{"formula": "monoclinic AlGaSe₃", "sg": "C2/m, No. 12", "case": "nanosheet, number of layers: 2", "xc": "HSE06+D3(BJ)", "ionisation energy [eV]": 6.6}
{"formula": "(100)-oriented orthorhombic LiRbBr₂ surface", "sg": "Immm, No. 71", "case": "thickness t = 10.7 Å", "xc": "HISS", "ionisation energy [eV]": 7.1}